monoclinic VTiO4 (P21/m) by r²SCAN → volume 16 Å³ per atom
triclinic Al4Au3AgS2Te6 (P1) by GGA-PBEsol → density 6.263 g/cm³, mean distance to the nearest neighbour 2.471 Å, lattice constant a 7.073 Å, lattice constant b 7.202 Å, lattice constant c 8.827 Å, mean distance from Ag to its 4 nearest neighbours 2.723 Å
lautite (CuAsS), nitrogen dopant on a sulfur site (N_S), site fraction 1/8 by r2SCAN+D3(BJ)-ATM → substitution energy 2.0 eV
hexagonal triiron aluminide (P63/mmc) by GGA-PBEsol → volume 12 Å³ per atom
orthorhombic Al3Pd5 (Pbam), platinum dopant on a palladium site (Pt_Pd) (next to 5 Al and 7 Pd), site fraction 1/20 by r²SCAN → density of states within about 0.4 eV of the Fermi level 0.316 states/eV per atom
tetragonal CaRb2Cl2I2 (I4/mmm), (100) face, d_slab = 5.3 Å by HSE → electron affinity 1.5 eV
tetragonal In4BaGe2 (P42/mnm) by GGA-PBEsol (remark: without LO-TO splitting) → highest zone-center phonon 156 cm⁻¹
rhombohedral ZnCuRh2Sc4 (R-3m), (10-10) face, d_slab = 6.6 Å by WC → density of states within about 0.2 eV of the Fermi level 0.803 states/eV per atom
trigonal Sn6AuPt2 (P-31m), (10-10) face, d_slab = 5.8 Å by r²SCAN → density of states within about 0.2 eV of the Fermi level 0.417 states/eV per atom
tetragonal Sc5Sb4Te (I4/m), (001) face, d_slab = 11.6 Å by PET-OMat-S (machine-learned potential) → surface energy 0.4 J/m²
monoclinic BiSc2SbS4 (C2) by PET-OMAD-S (machine-learned potential) → elastic Debye temperature 224.8 K
TiCoAs (Pnma), (010) surface, 7.3 Å film by LDA (remark: doubtful: it includes the strain energy of another functional's geometry) → surface energy 2.6 J/m²
monoclinic CoAl4 (C2/m) by vdW-DF2 → calculated band gap 0.0 eV
orthorhombic NiCoB (Fdd2), (010) face, d_slab = 4.6 Å by HSEsol → density of states within about 0.2 eV of the Fermi level 0.230 states/eV per atom, spin polarisation near the Fermi level 10.12 %, largest spin moment on one atom 1.509 μB
trigonal PdTiTe4 (P-3m1), neutral antisite tellurium on the palladium sublattice (Te_Pd), 24-atom supercell by r2SCAN+rVV10 → mean outward shift of the defect site's first shell of neighbours 0.255 Å, largest shift of a host atom 0.258 Å
hexagonal ordered Ga0.75Al0.25Se (P63mc) by r2SCAN+D3(BJ) → lattice constant a 3.751 Å, lattice constant c 32.33 Å
tetragonal TaTiMg (P4/nmm), molybdenum dopant on a tantalum site (Mo_Ta), site fraction 1/8 by MACE-MPA-0 (machine-learned potential) → substitution energy -0.4 eV
ZnSe (P42/mnm) by HSE → onset of strong absorption (10 per μm) 4.045 eV, reflectance at 589 nm 17.96 %, refractive index at 589 nm 2.471, extinction coefficient at 589 nm 0.000, refractive index at 193 nm 2.502, extinction coefficient at 193 nm 1.646; vs measured: ZnSe (F-43m): refractive index = 2.4 (at 2500 nm)
tetragonal Co4Ir (I4/m) by SCAN+rVV10 (remark: doubtful: it includes the strain energy of another functional's geometry) → formation energy 0.0 eV per atom
hexagonal CdPbSe2 (P63mc), (10-10) face, d_slab = 11.0 Å by HSE06@PBE → electron affinity 3.8 eV
rhombohedral ordered Cs0.5K0.5InF3 (R3) by r²SCAN → formation energy -2.7 eV per atom
trigonal CoCs2S2F (P-3m1), neutral native fluorine interstitial (F_i), 24-atom supercell by r²SCAN → largest spin moment on one atom 0.103 μB
Ag6Al (R-3), (11-20) surface, 3.8 Å film by HSE (remark: doubtful) → work function 4.3 eV
tetragonal La2H5 (I41/amd), (110) face, d_slab = 5.8 Å by LDA → work function 2.5 eV